Computed values

| formula | space group | system | theory | remark | result |
|---|---|---|---|---|---|
| ordered Mg₀.₅Zn₀.₅O | Pmc2₁, #26 | Fe replacing Zn, ordered alloy | hybrid DFT (HSE06) | this method missed its lab check on levels | zero-phonon line energy E_ZPL for capture of a hole by the defect with charge 0 2.99 eV; relaxation energy for hole capture in charge state 0 1.08 eV; ⟨ħω⟩ (h⁺ capture, initial q = 0) 70 meV; lower bound on the Huang–Rhys factor S for hole capture in charge state 0 15.4; classical NMP hole-capture barrier (initial charge state 0) 0.84 eV; emission peak energy for radiative hole capture in charge state 0 1.91 eV |
| stibnite Sb2S3 | Pnma | Bi on S's site, on the 4c site with 3 Sb neighbours at a mean 2.75 Å | r²SCAN+rVV10 with HSE06 band edges | a lower state may be missing; this method missed its lab check on levels | zero-phonon line energy E_ZPL for capture of a hole by the defect with charge -1 1.00 eV; relaxation energy for hole capture in charge state -1 0.38 eV; ⟨ħω⟩ (h⁺ capture, initial q = -1) 19 meV; lower bound on the Huang–Rhys factor S for hole capture in charge state -1 19.6; classical NMP hole-capture barrier (initial charge state -1) 0.26 eV; photoluminescence linewidth at 300 K for recombination of a valence-band hole with the defect in charge state -1 0.34 eV |